Computed values

[r²SCAN+rVV10] Mn₂PdBi₂ (F4̄3m, #216): ρ_calc = 9.27 g/cm3, formation energy ΔE_cp relative to the most competing phases = 108 meV per atom, cohesive energy per atom = 3.42 eV/atom, DOS at the Fermi level = 0.32 per eV per atom
[r2SCAN meta-GGA] Li₃YMn₂Zr₂N₆ (P3m1, #156): ρ_calc = 5.04 g/cm3, formation energy ΔE_cp relative to the most competing phases = 103 meV per atom, cohesive energy per atom = 5.14 eV/atom
[r2SCAN meta-GGA] AgCuAl₂S₄ (Pc, #7): ρ_calc = 3.71 g/cm3, formation energy ΔE_cp relative to the most competing phases = 13 meV per atom, cohesive energy per atom = 4.15 eV/atom
[r2SCAN meta-GGA] VNiP8 (P-31c): ρ_calc = 4.04 g/cm3, formation energy ΔE_cp relative to the most competing phases = 32 meV per atom, cohesive energy per atom = 3.97 eV/atom, DOS at the Fermi level = 0.18 per eV per atom
[r²SCAN+rVV10] Bi₄Te₅ (P3̄m1, #164): ρ_calc = 7.77 g/cm3, formation energy ΔE_cp relative to the most competing phases = -1 meV per atom, cohesive energy per atom = 2.77 eV/atom, DOS at the Fermi level = 0.01 per eV per atom
[r2SCAN meta-GGA] LiVWO₆ (Cm, #8): ρ_calc = 5.36 g/cm3, formation energy ΔE_cp relative to the most competing phases = 29 meV per atom, cohesive energy per atom = 5.88 eV/atom
[r²SCAN+rVV10] SnC (P3̄m1, #164): ρ_calc = 4.69 g/cm3, formation energy ΔE_cp relative to the most competing phases = 51 meV per atom
[r²SCAN+U+rVV10] CdMn₂WO₆ (R3, #146): ρ_calc = 7.10 g/cm3, formation energy ΔE_cp relative to the most competing phases = 26 meV per atom
[r²SCAN+rVV10] BiSc₂O₅ (Cc, #9): ρ_calc = 6.14 g/cm3, formation energy ΔE_cp relative to the most competing phases = 58 meV per atom, cohesive energy per atom = 5.98 eV/atom
[r²SCAN+rVV10] La₂PNSe₄ (P2₁, #4): ρ_calc = 5.49 g/cm3, formation energy ΔE_cp relative to the most competing phases = 50 meV per atom, cohesive energy per atom = 5.03 eV/atom
[r²SCAN+rVV10] Sn₂O₄Se (Imm2, #44): ρ_calc = 6.39 g/cm3, cohesive energy per atom = 4.59 eV/atom, DOS at the Fermi level = 0.026 per eV per atom
[r²SCAN+rVV10] NbSeF₂ (Cmmm, #65): ρ_calc = 5.71 g/cm3, formation energy ΔE_cp relative to the most competing phases = 26 meV per atom, cohesive energy per atom = 5.22 eV/atom
[r2SCAN meta-GGA] MgCrC (Pbcm): ρ_calc = 4.15 g/cm3, formation energy ΔE_cp relative to the most competing phases = 151 meV per atom, cohesive energy per atom = 4.12 eV/atom, DOS at the Fermi level = 0.24 per eV per atom
[r2SCAN meta-GGA] BeBP₃ (I4₁md, #109): ρ_calc = 2.69 g/cm3, formation energy ΔE_cp relative to the most competing phases = 136 meV per atom, cohesive energy per atom = 4.33 eV/atom
[r²SCAN+rVV10] SnB6Se8 (P-3m1): ρ_calc = 4.99 g/cm3, cohesive energy per atom = 4.43 eV/atom
[r²SCAN+rVV10] Cr₂Sn₂S₅ (P1, #1): ρ_calc = 4.43 g/cm3, formation energy ΔE_cp relative to the most competing phases = 29 meV per atom, cohesive energy per atom = 4.10 eV/atom